r2SCAN meta-GGA predicts that Ba₈Rh₂Au₃ (C2/m) has a ρλ product along the least favorable axis of 61.8 ×10⁻¹⁶ Ω m² and a transport spin polarisation of -2 %.
r2SCAN meta-GGA predicts that Y₄MgRu₃ (P4/mmm) has a ρλ product along the least favorable axis of 18.4 ×10⁻¹⁶ Ω m².
r2SCAN meta-GGA predicts that La₂Ni₂Sn₃ (Cmcm) has a ρλ product along the least favorable axis of 52.5 ×10⁻¹⁶ Ω m².
r2SCAN meta-GGA gives Ti₅NbC₄ (C2/m) a ρλ product along the least favorable axis of 34.6 ×10⁻¹⁶ Ω m² and a transport spin polarisation of 14 %.